Computed values

formula, symmetry, system, method, remark, result
AuSnAs, "P3m1, trigonal", -, HSEsol, -, density of states within about 0.4 eV of the Fermi energy 0.410 states/eV per atom
Sc₂Pd₂Ag, "P4/mbm, tetragonal", "Fe-for-Pd substitution (Fe_Pd), 1 of 12 replaced", rMS-RPBEl, doubtful: it includes the strain energy of another functional's geometry, substitution energy 2.14 eV